Calculated properties

Formula; Symmetry; System; Method; Result
orthorhombic copper germanium selenide; -; -; optB88-vdW; density of states within about 0.4 eV of the Fermi energy 0.200 states/eV per atom
BaFeSi3; -; (100) film, about 8 Å thick (on the ordered crystal's own axes); r²SCAN; "density of states within about 0.2 eV of the Fermi energy 0.430 states/eV per atom; spin polarization around the Fermi energy -35.73 %; largest atomic spin magnetic moment 2.684 μ_B"
CdPb₂Se₂Te; P3̄m1, no. 164; (112̄0)-oriented surface, 8.6 Å thick film; PBEsol; E_vac − E_CBM 3.88 eV
AlCu₃Ti₂; Cmmm, no. 65; (100)-oriented surface, 6.2 Å thick film; PBEsol; "mean nearest-neighbour distance 2.535 Å; z_max − z_min of the slab's atomic positions 4.169 Å; shortest nearest-neighbor distance 2.464 Å"